Simulation summary

| formula | method | remark | dipole moment [D] | HOMO energy [eV] | calculated HOMO-LUMO gap [eV] | zero-point energy [kJ/mol] | standard entropy at 298 K [J/(mol K)] | harmonic wavenumber of the strongest infrared band [cm-1] |
|---|---|---|---|---|---|---|---|---|
| gaseous [MoCl5]2 | PBE0-D3(BJ) | a ground state's spin is unsure | 0.00 | -7.94 | 2.48 | 38.8 | 607 | 407 |